AlPt2Zr2 [No. 127] | DFT (r2SCAN) | bare Drude plasma energy: 4.34 eV | lowest bare plasma energy over all polarisations: 3.04 eV | energy of the lowest plasmon mode: 15.86 eV | plasmonic quality factor −ε_1/ε_2 at 633 nm: 0.00 | solar absorptance at zero transmittance: 41 % | T_vis of a 10 nm film: 23 %
Al4Ni2Sc [No. 62] | DFT (r2SCAN) | bare Drude plasma energy: 4.29 eV | lowest bare plasma energy over all polarisations: 2.20 eV | energy of the lowest plasmon mode: 16.66 eV | solar absorptance at zero transmittance: 40 % | T_vis of a 10 nm film: 28 % | hyperbolic window width: 0.00 eV
Cu3GeZn [No. 2] | DFT (r2SCAN) | bare Drude plasma energy: 5.67 eV | lowest bare plasma energy over all polarisations: 4.80 eV | energy of the lowest plasmon mode: 14.79 eV | plasmonic quality factor −ε_1/ε_2 at 633 nm: 0.80 | solar absorptance at zero transmittance: 27 % | T_vis of a 10 nm film: 22 %
Ba2Hg [I4/mmm] | r²SCAN+rVV10 | bare Drude plasma energy: 3.60 eV | lowest bare plasma energy over all polarisations: 3.26 eV | energy of the lowest plasmon mode: 6.24 eV | plasmonic quality factor −ε_1/ε_2 at 633 nm: 0.73 | solar absorptance at zero transmittance: 42 % | T_vis of a 10 nm film: 46 %